First-principles data

amorphous In-Ga-Zn-O (In:Ga:Zn = 4:2:3), In atom (bonded to 5 O; 2.88 Å from the defect) at an O vacancy holding one H (charge -1; as H on metal; the missing O was bonded to 1 In, 1 Ga and 1 Zn; nearest metals Ga at 1.4 Å, In at 1.8 Å, Zn at 2.2 Å, In at 3.2 Å and Zn at 3.3 Å)
functional: r²SCAN
remark: not checked against measurements; a learned potential made the glass; it may ionize in a larger cell; metals trap two of the electrons, and in HSE06 such forms are almost never as stable as charge +1; without the cell's charged background, about 0.2 eV higher per unit of positive charge; with the core hole its sign may differ
initial-state In 1s binding-energy shift (relative to its element's mean in the defect-free film): 0.08 eV
initial-state In 1s binding-energy shift (relative to the same atom without the defect): -0.17 eV

amorphous-phase In2O3, In atom (bonded to 5 O; 3.65 Å from the defect) at an O vacancy holding one H (charge +1; as H on metal; the missing O was bonded to 3 In; nearest metals In at 2.3 Å, In at 2.7 Å, In at 2.8 Å, In at 2.8 Å and In at 3.6 Å)
functional: r²SCAN
remark: not checked against measurements; a learned potential made the glass; without the cell's charged background, about 0.2 eV higher per unit of positive charge; with the core hole its sign may differ
initial-state In 1s binding-energy shift (relative to its element's mean in the defect-free film): 0.33 eV
initial-state In 1s binding-energy shift (relative to the same atom without the defect): 0.02 eV

amorphous In-Ga-Zn-O (In:Ga:Zn = 1:2:1), In atom (bonded to 5 O; to 6 O without the defect; 2.58 Å from the defect) at an O vacancy holding one H (charge -1; as H on metal; the missing O was bonded to 3 Ga; nearest metals In at 1.6 Å, Zn at 1.7 Å, In at 2.6 Å, Ga at 2.7 Å and Zn at 3.9 Å)
functional: r²SCAN
remark: not checked against measurements; a learned potential made the glass; metals trap two of the electrons, and in HSE06 such forms are almost never as stable as charge +1; without the cell's charged background, about 0.2 eV higher per unit of positive charge; with the core hole its sign may differ
initial-state In 1s binding-energy shift (relative to its element's mean in the defect-free film): -0.09 eV
initial-state In 1s binding-energy shift (relative to the same atom without the defect): -0.20 eV

amorphous In-Ga oxide (In:Ga = 3:1), In atom (bonded to 6 O; 3.89 Å from the defect) at an O vacancy holding one H (charge -1; as H on metal; the missing O was bonded to 2 In and 2 Ga; nearest metals Ga at 2.0 Å, In at 2.2 Å, In at 2.4 Å, Ga at 2.5 Å and Ga at 3.3 Å)
functional: r²SCAN
remark: not checked against measurements; a learned potential made the glass; it may ionize in a larger cell; metals trap two of the electrons, and in HSE06 such forms are almost never as stable as charge +1; includes a lasting rearrangement of the glass; without the cell's charged background, about 0.2 eV higher per unit of positive charge; with the core hole its sign may differ
initial-state In 1s binding-energy shift (relative to its element's mean in the defect-free film): -0.10 eV
initial-state In 1s binding-energy shift (relative to the same atom without the defect): 0.20 eV

amorphous indium zinc oxide with an atomic In:Zn ratio of 1:3, In atom (with a share of the trapped electrons; neighbours O at 2.20, 2.21, 2.32 and 2.32 Å; nearest metal Zn at 2.87 Å; 1.9 Å from the defect) at an O vacancy (charge 0; the missing O was bonded to 1 In and 3 Zn; nearest metals Zn at 1.7 Å, In at 1.9 Å, Zn at 1.9 Å, Zn at 2.2 Å and Zn at 3.0 Å)
functional: r²SCAN
remark: not checked against measurements; a learned potential made the glass; it may ionize in a larger cell; with the core hole its sign may differ
initial-state In 1s binding-energy shift (relative to its element's mean in the defect-free film): 0.16 eV
initial-state In 1s binding-energy shift (relative to the same atom without the defect): 0.03 eV

amorphous indium gallium oxide with an atomic In:Ga ratio of 2:1, In atom (bonded to 4 O; to 5 O without the defect; 2.97 Å from the defect) at interstitial H (charge -1; as H on metal; nearest metals In at 1.9 Å, Ga at 2.4 Å, In at 2.6 Å, Ga at 2.9 Å and In at 3.0 Å)
functional: r²SCAN
remark: not checked against measurements; a learned potential made the glass; usually not the lowest form at this charge; without the cell's charged background, about 0.2 eV higher per unit of positive charge; with the core hole its sign may differ
initial-state In 1s binding-energy shift (relative to its element's mean in the defect-free film): 0.39 eV
initial-state In 1s binding-energy shift (relative to the same atom without the defect): 0.12 eV

amorphous indium zinc oxide with an atomic In:Zn ratio of 2:1, In atom (bonded to 6 O; 3.20 Å from the defect) at an O vacancy (charge +2; the missing O was bonded to 3 In; nearest metals In at 2.2 Å, In at 2.4 Å, In at 2.6 Å, In at 3.2 Å and Zn at 3.3 Å)
functional: r²SCAN
remark: not checked against measurements; a learned potential made the glass; without the cell's charged background, about 0.2 eV higher per unit of positive charge; with the core hole its sign may differ
initial-state In 1s binding-energy shift (relative to its element's mean in the defect-free film): 0.09 eV
initial-state In 1s binding-energy shift (relative to the same atom without the defect): 0.10 eV

amorphous-phase InGaZnO4, In atom (bonded to 7 O; to 6 O without the defect; 3.08 Å from the defect) at interstitial H (charge -1; as a hydroxyl; nearest metals In at 2.4 Å, Zn at 2.5 Å, Ga at 2.6 Å, Zn at 2.9 Å and In at 3.0 Å)
functional: r²SCAN
remark: not checked against measurements; a learned potential made the glass; the structure isn't a minimum in HSE06; it may ionize in a larger cell; metals trap two of the electrons, and in HSE06 such forms are almost never as stable as charge +1; without the cell's charged background, about 0.2 eV higher per unit of positive charge; with the core hole its sign may differ
initial-state In 1s binding-energy shift (relative to its element's mean in the defect-free film): 0.17 eV
initial-state In 1s binding-energy shift (relative to the same atom without the defect): 0.50 eV

amorphous indium zinc oxide with an atomic In:Zn ratio of 1:1, In atom (bonded to 5 O; 3.97 Å from the defect) at an O vacancy holding two H (charge +2; as one H on metal and a hydroxyl; the missing O was bonded to 4 In; nearest metals In at 1.9 Å, In at 2.2 Å, In at 2.3 Å, In at 2.3 Å and Zn at 3.5 Å)
functional: r²SCAN
remark: not checked against measurements; a learned potential made the glass; without the cell's charged background, about 0.2 eV higher per unit of positive charge; with the core hole its sign may differ
initial-state In 1s binding-energy shift (relative to its element's mean in the defect-free film): -0.04 eV
initial-state In 1s binding-energy shift (relative to the same atom without the defect): -0.11 eV

amorphous In-Ga-Zn-O (In:Ga:Zn = 5:1:3), In atom (bonded to 6 O; 2.52 Å from the defect) at interstitial H (charge +1; as a hydroxyl; nearest metals Zn at 2.2 Å, Ga at 2.4 Å, In at 2.5 Å, In at 2.8 Å and In at 2.9 Å)
functional: r²SCAN
remark: not checked against measurements; a learned potential made the glass; without the cell's charged background, about 0.2 eV higher per unit of positive charge; with the core hole its sign may differ
initial-state In 1s binding-energy shift (relative to its element's mean in the defect-free film): 0.23 eV
initial-state In 1s binding-energy shift (relative to the same atom without the defect): 0.00 eV

amorphous In-Ga-Zn-O (In:Ga:Zn = 2:1:2), In atom (bonded to 5 O; to 6 O without the defect; 2.59 Å from the defect) at an O vacancy holding one H (charge +1; as H on metal; the missing O was bonded to 2 In, 1 Ga and 1 Zn; nearest metals Zn at 1.9 Å, In at 2.2 Å, Ga at 2.4 Å, In at 2.6 Å and Zn at 3.1 Å)
functional: r²SCAN
remark: not checked against measurements; a learned potential made the glass; without the cell's charged background, about 0.2 eV higher per unit of positive charge; with the core hole its sign may differ
initial-state In 1s binding-energy shift (relative to its element's mean in the defect-free film): 0.01 eV
initial-state In 1s binding-energy shift (relative to the same atom without the defect): 0.28 eV

amorphous In-Ga-Zn-O (In:Ga:Zn = 2:1:1), In atom (bonded to 5 O; 3.51 Å from the defect) at an O vacancy (charge 0; the missing O was bonded to 2 In and 2 Zn; nearest metals Zn at 1.6 Å, In at 1.9 Å, In at 2.2 Å, Zn at 2.4 Å and In at 3.5 Å)
functional: r²SCAN
remark: not checked against measurements; a learned potential made the glass; with the core hole its sign may differ
initial-state In 1s binding-energy shift (relative to its element's mean in the defect-free film): 0.31 eV
initial-state In 1s binding-energy shift (relative to the same atom without the defect): -0.03 eV

amorphous indium gallium oxide with an atomic In:Ga ratio of 1:1, In atom (with a share of the trapped electrons; neighbours O at 2.09, 2.13, 2.19 and 2.26 Å; nearest metal Ga at 3.01 Å; 1.82 Å from the defect) at an O vacancy (charge 0; the missing O was bonded to 3 In and 1 Ga; nearest metals Ga at 1.8 Å, In at 1.8 Å, In at 2.2 Å, In at 2.5 Å and Ga at 3.3 Å)
functional: r²SCAN
remark: not checked against measurements; a learned potential made the glass; with the core hole its sign may differ
initial-state In 1s binding-energy shift (relative to its element's mean in the defect-free film): 0.27 eV
initial-state In 1s binding-energy shift (relative to the same atom without the defect): 0.18 eV

amorphous In-Ga-Zn oxide (In:Ga:Zn = 3:2:1), In atom (bonded to 6 O; 2.29 Å from the defect) at an O vacancy holding one H (charge -1; as H on metal; the missing O was bonded to 2 In and 2 Ga; nearest metals In at 2.0 Å, In at 2.3 Å, Ga at 2.3 Å, Ga at 2.3 Å and In at 2.9 Å)
functional: r²SCAN
remark: not checked against measurements; a learned potential made the glass; it may ionize in a larger cell; metals trap two of the electrons, and in HSE06 such forms are almost never as stable as charge +1; without the cell's charged background, about 0.2 eV higher per unit of positive charge; with the core hole its sign may differ
initial-state In 1s binding-energy shift (relative to its element's mean in the defect-free film): 0.53 eV
initial-state In 1s binding-energy shift (relative to the same atom without the defect): 0.38 eV

amorphous In-Ga-Zn-O (In:Ga:Zn = 5:1:6), In atom (with a share of the trapped electrons; neighbours O at 2.08, 2.12 and 2.17 Å; nearest metal Zn at 2.58 Å; 1.5 Å from the defect) at an O vacancy (charge 0; the missing O was bonded to 1 In and 3 Zn; nearest metals In at 1.5 Å, Zn at 1.8 Å, Zn at 1.9 Å, Zn at 2.6 Å and Zn at 3.0 Å)
functional: r²SCAN
remark: not checked against measurements; a learned potential made the glass; with the core hole its sign may differ
initial-state In 1s binding-energy shift (relative to its element's mean in the defect-free film): 0.37 eV
initial-state In 1s binding-energy shift (relative to the same atom without the defect): 0.28 eV

amorphous In-Ga-Zn-O (In:Ga:Zn = 4:1:1), In atom (bonded to 6 O; 3.75 Å from the defect) at an O vacancy (charge +2; the missing O was bonded to 4 In; nearest metals In at 2.2 Å, In at 2.2 Å, In at 2.7 Å, In at 3.4 Å and In at 3.7 Å)
functional: r²SCAN
remark: not checked against measurements; a learned potential made the glass; includes a lasting rearrangement of the glass; without the cell's charged background, about 0.2 eV higher per unit of positive charge; with the core hole its sign may differ
initial-state In 1s binding-energy shift (relative to its element's mean in the defect-free film): -0.62 eV
initial-state In 1s binding-energy shift (relative to the same atom without the defect): -0.04 eV

amorphous indium zinc oxide with an atomic In:Zn ratio of 5:1, In atom (bonded to 6 O; 3.58 Å from the defect) at an O vacancy (charge 0; the missing O was bonded to 3 In and 1 Zn; nearest metals In at 1.8 Å, Zn at 2.4 Å, In at 2.6 Å, In at 2.7 Å and In at 3.0 Å)
functional: r²SCAN
remark: not checked against measurements; a learned potential made the glass; it may ionize in a larger cell; with the core hole its sign may differ
initial-state In 1s binding-energy shift (relative to its element's mean in the defect-free film): 0.46 eV
initial-state In 1s binding-energy shift (relative to the same atom without the defect): 0.17 eV

amorphous In-Ga-Zn-O (In:Ga:Zn = 1:1:2), In atom (bonded to 6 O; 3.76 Å from the defect) at interstitial H (charge -1; as H on metal; nearest metals In at 1.8 Å, In at 1.9 Å, Zn at 2.2 Å, Zn at 2.9 Å and Zn at 3.2 Å)
functional: r²SCAN
remark: not checked against measurements; a learned potential made the glass; usually not the lowest form at this charge; includes a lasting rearrangement of the glass; without the cell's charged background, about 0.2 eV higher per unit of positive charge; with the core hole its sign may differ
initial-state In 1s binding-energy shift (relative to its element's mean in the defect-free film): 0.02 eV
initial-state In 1s binding-energy shift (relative to the same atom without the defect): 0.06 eV

amorphous In-Ga-Zn-O (In:Ga:Zn = 2:3:1), In atom (bonded to 5 O; 3.06 Å from the defect) at interstitial H (charge -1; as H on metal; nearest metals In at 1.8 Å, Ga at 1.8 Å, Zn at 2.8 Å, Ga at 3.0 Å and In at 3.1 Å)
functional: r²SCAN
remark: not checked against measurements; a learned potential made the glass; usually not the lowest form at this charge; without the cell's charged background, about 0.2 eV higher per unit of positive charge; with the core hole its sign may differ
initial-state In 1s binding-energy shift (relative to its element's mean in the defect-free film): 0.01 eV
initial-state In 1s binding-energy shift (relative to the same atom without the defect): -0.25 eV

amorphous In-Ga-Zn-O (In:Ga:Zn = 3:1:2), In atom (bonded to 5 O; 3.25 Å from the defect) at interstitial H (charge -1; as a hydroxyl; nearest metals Ga at 2.4 Å, In at 2.6 Å, Zn at 2.7 Å, In at 2.7 Å and In at 2.9 Å)
functional: r²SCAN
remark: not checked against measurements; a learned potential made the glass; metals trap two of the electrons, and in HSE06 such forms are almost never as stable as charge +1; includes a lasting rearrangement of the glass; without the cell's charged background, about 0.2 eV higher per unit of positive charge; with the core hole its sign may differ
initial-state In 1s binding-energy shift (relative to its element's mean in the defect-free film): 0.28 eV
initial-state In 1s binding-energy shift (relative to the same atom without the defect): -0.05 eV

amorphous In-Ga-Zn-O (In:Ga:Zn = 10:1:1), In atom (bonded to 4 O; to 5 O without the defect; 3.63 Å from the defect) at an O vacancy holding one H (charge +1; as H on metal; the missing O was bonded to 4 In; nearest metals In at 2.1 Å, In at 2.2 Å, In at 2.3 Å, In at 2.6 Å and In at 3.5 Å)
functional: r²SCAN
remark: not checked against measurements; a learned potential made the glass; without the cell's charged background, about 0.2 eV higher per unit of positive charge; with the core hole its sign may differ
initial-state In 1s binding-energy shift (relative to its element's mean in the defect-free film): 0.51 eV
initial-state In 1s binding-energy shift (relative to the same atom without the defect): 0.03 eV

amorphous In-Ga-Zn-O (In:Ga:Zn = 1:3:2), In atom (bonded to 6 O; 3.55 Å from the defect) at an O vacancy (charge +2; the missing O was bonded to 1 In and 2 Ga; nearest metals Ga at 2.2 Å, In at 2.6 Å, Ga at 3.0 Å, Zn at 3.4 Å and In at 3.5 Å)
functional: r²SCAN
remark: not checked against measurements; a learned potential made the glass; includes a lasting rearrangement of the glass; without the cell's charged background, about 0.2 eV higher per unit of positive charge; with the core hole its sign may differ
initial-state In 1s binding-energy shift (relative to its element's mean in the defect-free film): -0.06 eV
initial-state In 1s binding-energy shift (relative to the same atom without the defect): 0.00 eV

amorphous In-Ga oxide (In:Ga = 1:2), In atom (bonded to 6 O; 3.76 Å from the defect) at interstitial H (charge -1; as H on metal; nearest metals Ga at 1.5 Å, Ga at 2.2 Å, Ga at 2.8 Å, Ga at 3.1 Å and Ga at 3.7 Å)
functional: r²SCAN
remark: not checked against measurements; a learned potential made the glass; usually not the lowest form at this charge; includes a lasting rearrangement of the glass; without the cell's charged background, about 0.2 eV higher per unit of positive charge; with the core hole its sign may differ
initial-state In 1s binding-energy shift (relative to its element's mean in the defect-free film): -0.28 eV
initial-state In 1s binding-energy shift (relative to the same atom without the defect): 0.01 eV